First-principles data

r²SCAN predicts that Pu(OH)$_{2}$Cl [P2$_{1}$/m] has a conduction-band effective mass of 6.70 m₀. r²SCAN gives Heusler Rh2MnSn [Fm-3m] a 450 nm reflectance of 38 %, a 550 nm reflectance of 44 %, a 633 nm reflectance of 46 % and a 650 nm reflectance of 46 %. r2SCAN+U predicts that NaMnGeF5 [C2/c] has a mean atomic volume of 15.3 Å3/atom. r²SCAN predicts that Ca2Cu7Ga [P-4m2] has an imaginary part of the interband dielectric function at 3 eV of 5.9 and an imaginary part of the interband dielectric function at 5 eV of 4.1.